DFT results

HfI₄ on θ = 0.25 ML O (fcc hollows, 2×2) on Ir(111), not dissociated, surface concentration 0.98E14 cm-2 by r2SCAN+rVV10 (remark: partly dissociated, with a bond stretched by over 18%; at best metastable, as a reacted form is lower in r2SCAN+rVV10; a bond of the surface opens) -> d_min(I_ads-Ir_surf) 2.72 Å, d_min(Hf_ads-Ir_surf) 2.72 Å, d_min(Hf_ads-O_surf) 1.86 Å, largest adsorption-induced change in Hf-I bond length 0.617 Å